Simulation summary

## α-cristobalite SiO<sub>2</sub>(101) slab with 4.9 single Si–OH groups per square nanometer of surface, reaction O-H* + Al(OMe)3 → O-Al(OMe)2* + MeOH (first ligand exchange), periodic cell with a 1.63 nm² cross section
rev-vdW-DF2//r²SCAN+rVV10 results
remark: not checked against measurements
adsorption energy prior to reaction (negative values indicate binding): -1.77 eV
energy of the separated products relative to the separated reactants: -1.42 eV
E(separated products) − E(separated reactants) at the best site found: -1.60 eV
ΔE<sub>rxn</sub> from separated reactants to products still adsorbed on the surface: -2.50 eV
desorption energy E<sub>des</sub> of the gaseous product: 1.08 eV